First-principles data

DFT-PBEsol gives Cl2F2KRb (space group No. 63) a shear modulus (Hill average) of 8.66 GPa, a Young's modulus (Hill average) of 23.01 GPa, a highest zone-centre vibration of the computed cell of 430.5 cm⁻¹, an energy of mixing from RbClF and KClF in the I4/mmm structure of 4.960 meV/atom, a Poisson's ratio (Hill average) of 0.329 and a longitudinal speed of sound in a polycrystal of 3.481 km/s.
SevenNet-0 (machine-learned potential) gives calcium thorium telluride (Ca2ThTe4) (space group No. 65) a shear modulus (Hill average) of 14.24 GPa, a Young's modulus (Hill average) of 35.99 GPa, a Poisson's ratio (Hill average) of 0.264, a longitudinal speed of sound in a polycrystal of 2.915 km/s, a transverse speed of sound in a polycrystal of 1.651 km/s and an elastic Debye temperature of 163.5 K.
PET-OMat-S (machine-learned potential) predicts that magnesium indium phosphide (MgIn2P2) (space group No. 194) has a shear modulus (Hill average) of 26.20 GPa, a Young's modulus (Hill average) of 67.71 GPa, an elastic constant C11 of 97.33 GPa, an elastic constant C12 of 34.26 GPa, an elastic constant C13 of 30.59 GPa and an elastic constant C33 of 103.8 GPa.
SevenNet-l3i5 (machine-learned potential) predicts that barium thiosilicate (Ba2SiS4) (space group No. 11) has a shear modulus (Hill average) of 11.03 GPa, a Young's modulus (Hill average) of 28.28 GPa, a Poisson's ratio (Hill average) of 0.281, a longitudinal speed of sound in a polycrystal of 3.177 km/s, a transverse speed of sound in a polycrystal of 1.752 km/s and an elastic Debye temperature of 190.4 K.
SevenNet-0 (machine-learned potential) predicts that copper gold antimonide (Cu3AuSb8) (space group No. 12) (remark: doubtful: it relaxed to a cell whose proportions differ from the given one's by over 8%) has a shear modulus (Hill average) of 11.71 GPa, a Young's modulus (Hill average) of 33.10 GPa, a highest zone-centre vibration of the computed cell of 179.9 cm⁻¹, a Poisson's ratio (Hill average) of 0.413, a longitudinal speed of sound in a polycrystal of 3.170 km/s and a transverse speed of sound in a polycrystal of 1.220 km/s.
PET-OMAD-S (machine-learned potential) gives As2Cd2Ge2P2PbSn (space group No. 1) a shear modulus (Hill average) of 22.15 GPa, a Young's modulus (Hill average) of 58.28 GPa, a highest zone-centre vibration of the computed cell of 315.9 cm⁻¹, an energy of mixing from CdSnGePAs and CdPbGePAs in the P1 structure of 1.482 meV/atom, a Poisson's ratio (Hill average) of 0.316 and a longitudinal speed of sound in a polycrystal of 3.605 km/s.
MACE-MPA-0 (machine-learned potential) predicts that calcium hafnium titanium antimonide (Ca2HfTiSb4) (space group No. 10) has a shear modulus (Hill average) of 28.88 GPa, a Young's modulus (Hill average) of 72.61 GPa, a Poisson's ratio (Hill average) of 0.257, a longitudinal speed of sound in a polycrystal of 3.828 km/s, a transverse speed of sound in a polycrystal of 2.189 km/s and an elastic Debye temperature of 240.4 K.
MACE-MPA-0 (machine-learned potential) predicts that BaRhAu2 (space group R-3m) has a shear modulus (Hill average) of 19.97 GPa, a Young's modulus (Hill average) of 53.47 GPa, an elastic constant C11 of 128.8 GPa, an elastic constant C12 of 45.70 GPa, an elastic constant C13 of 20.59 GPa and an elastic constant C33 of 83.97 GPa.
optPBE-vdW predicts that Cs6OTe2 (space group P-3m1) has a shear modulus (Hill average) of 7.55 GPa, a Young's modulus (Hill average) of 19.24 GPa, an elastic constant C11 of 26.83 GPa, an elastic constant C12 of 7.97 GPa, an elastic constant C13 of 8.73 GPa and an elastic constant C33 of 23.35 GPa.
PET-MAD-S 1.6 (machine-learned potential) gives SrY2F8 (space group C2/m) a shear modulus (Hill average) of 32.87 GPa, a Young's modulus (Hill average) of 87.90 GPa, a Poisson's ratio (Hill average) of 0.337, a longitudinal speed of sound in a polycrystal of 5.297 km/s, a transverse speed of sound in a polycrystal of 2.626 km/s and an elastic Debye temperature of 371.1 K.
PET-OMAD-S (machine-learned potential) predicts that molybdenum vanadium tantalum carbide (MoV2TaC4) (space group No. 25) has a shear modulus (Hill average) of 160.7 GPa, a Young's modulus (Hill average) of 408.9 GPa, a Poisson's ratio (Hill average) of 0.272, a longitudinal speed of sound in a polycrystal of 7.504 km/s, a transverse speed of sound in a polycrystal of 4.198 km/s and an elastic Debye temperature of 652.0 K.
PET-OMat-S (machine-learned potential) predicts that the Ba-Al-Au-Ga compound BaAlAu2Ga (space group No. 119) has a shear modulus (Hill average) of 16.03 GPa, a Young's modulus (Hill average) of 43.76 GPa, an elastic constant C11 of 90.83 GPa, an elastic constant C12 of 45.28 GPa, an elastic constant C13 of 37.90 GPa and an elastic constant C33 of 69.24 GPa.